Crystal  System  Functional  Remark  Harmonic wavenumber (intensity-weighted mean) [cm-1]  Harmonic wavenumber with D in place of H [cm-1]
clean Si(001)-2×1  band of the antisymmetric Si-Cl stretch of Cl bonded to Si (2 modes per cell) at the reacting site after the step SiHCl3(g) → SiCl3* + H* (at the two atoms of one dimer (bare Si and bare Si)), 2.4 nm² cell  r2SCAN+rVV10  the product may have lower forms  563  563